Q: What does PBEsol+DMFT give for orthorhombic Au1 Ni1 Ru1 V1 [Pmmm, orthorhombic]?
A: The theoretical energy band gap is 0.00 eV.

Task: estimate the B1WC result for orthorhombic Ga2 In1 Sb3 [Cmc21, orthorhombic].
Answer: theoretical energy band gap 0.38 eV

Q: What does r²SCAN-L give for rhombohedral Mg2 Pb3 [R-3m, rhombohedral]?
A: The theoretical energy band gap is 0.00 eV.

Task: estimate the BEEF-vdW result for tetragonal Ta1 V4 [I4/m, tetragonal].
Answer: theoretical energy band gap 0.00 eV